- NbSiSe4Br4 [P-1]: r²SCAN formation enthalpy -0.76 eV per atom
- PbPtF₆ [R-3]: r²SCAN formation enthalpy -2.00 eV per atom
- BeAl2O4 [Fd-3m]: PBE formation enthalpy -2.87 eV per atom [expt.: BeAl2O4 (chrysoberyl, Pnma): formation enthalpy = -549.8 kcal/mol]
- GaVF6 [R-3]: r2SCAN+rVV10 formation enthalpy -3.12 eV per atom